First-principles data

formula, space group, case, theory, remark, result, expt.
SrCu₃O₃, P1, -, r2SCAN meta-GGA, -, net magnetic moment 0.00 μB/atom, -
ordered CrSn₀.₅Ge₀.₅, I4/mmm, -, r2SCAN meta-GGA, -, largest atomic moment 3.06 μB; magnetisation 0.00 T; size of the spin polarisation at Fermi level 0.00 %; lead of parallel spins over the best other order -323 meV per magnetic atom, -
TiBN2, C2/c, -, r2SCAN meta-GGA, -, formation energy -1.14 eV/atom, -
Zr₃Se₅, C2/m, -, r2SCAN+rVV10, -, formation energy -1.59 eV/atom, -
Mn₂NiSb, Pmn2₁, -, r2SCAN meta-GGA, -, volume 15.0 Å³/atom, -
BaSr₂Mn₂Si₄O₁₄, C2, -, r2SCAN+U, -, density 4.28 g/cm³; energy above competing phases -5 meV/atom, -
InGa₂Ge₃, P3̄m1, -, r2SCAN meta-GGA, -, net magnetic moment 0.00 μB/atom, -
BaCu₃SbO₅, P2/c, NM calculation, r2SCAN meta-GGA, -, volume 14.8 Å³/atom, -
Ag₂CuSbO₄, P1, -, r2SCAN+rVV10, -, formation energy -0.90 eV/atom, -
SmCoSi2, Cmcm, -, r2SCAN meta-GGA, 4f moments left out, net magnetic moment 0.00 μB/atom, -
Ta2PbSe, P4/nmm, -, r2SCAN meta-GGA, -, formation energy -0.38 eV/atom, -
V₃In, Pm3̄n, -, DFT (PBEsol), -, formation energy 0.13 eV/atom, -
fluorite-type CoSi₂, Fm3̄m, -, r2SCAN meta-GGA, -, net magnetic moment 0.00 μB/atom, -
Fe3Ni, P4/mmm, (112) surface, r2SCAN meta-GGA, -, surface energy 2.56 J/m2, -
MoMn₃As₃, C2/m, -, r2SCAN+rVV10, -, largest atomic moment 3.86 μB; magnetisation 0.00 T; size of the spin polarisation at Fermi level 3 %; lead of parallel spins over the best other order -43 meV per magnetic atom, -
TaO₂F, P3₁21, -, HSE06 hybrid DFT, -, theoretical least direct gap 4.85 eV, "TaO2F (Pm-3m): optical gap 4.1 eV (powder, diffuse reflectance)"
MoSi₂O₇, I2₁2₁2₁, -, r2SCAN+rVV10, -, theoretical band gap 2.80 eV, -
ErNi₂ScO₅, P1̄, -, r2SCAN+U, -, density 7.10 g/cm³; energy above competing phases 37 meV/atom, -
Ag3AsO4, P-43n, no spin, r2SCAN+rVV10, -, density 6.76 g/cm³; cohesive energy 3.76 eV/atom; states at Fermi level 0.014 per eV per atom, Ag3AsO4 (P-43n): density 6.66 g/cm³ (298 K)
HoCoB₅O₁₀, P2₁/c, -, "PBEsol+DMFT at 600 K, paramagnetic", 4f moments left out; 4f levels left out, largest instantaneous local moment along one axis by DMFT 2.91 μB; paramagnet's largest lasting local moment along one axis by DMFT 2.90 μB; gap of the paramagnet by DMFT 5.5 eV, -
TcAlC2, P63/mmc, (10-10) surface, r2SCAN meta-GGA, -, work function 4.23 eV, -
ordered Cd₀.₈Zn₀.₂S, R3m, -, HSE06 hybrid DFT, -, theoretical least direct gap 2.20 eV; theoretical band gap with spin-orbit coupling 2.18 eV, -
VPdCuP₂, C2/m, -, r2SCAN+rVV10, -, formation energy -0.48 eV/atom, -
Sc₂IrO₅, P2₁/c, -, r2SCAN meta-GGA, -, density 6.72 g/cm³; energy above competing phases 119 meV/atom; cohesive energy 6.32 eV/atom, -